First-principles data

crystal & functional & remark & result \\
\hline
LiBr(100) (Fm-3m)/CdSnP2(100) (I-42d) junction & r2SCAN+rVV10 & - & work of interfacial separation 0.136 J m-2; minimum interfacial distance 2.57 angstrom; potential step due to the interface dipole -0.626 eV \\
TaS2(0001) (P6_3/mmc)/SrS(100) (Fm-3m) junction & r2SCAN+rVV10 & this method failed a lab check: work of separation & work of interfacial separation 0.456 J m-2 \\
PdCoO2(0001) (R-3m)/ZrTe(10-11) (P-6m2) junction & r2SCAN+rVV10 & - & minimum interfacial distance 1.94 angstrom \\
Al2Si2O7 gate dielectric on 4H-SiC & DFT (r2SCAN) & a learned potential made the glass & density of the dielectric 2.38 g/cm³; gate dielectric optical permittivity ε_opt 2.26 \\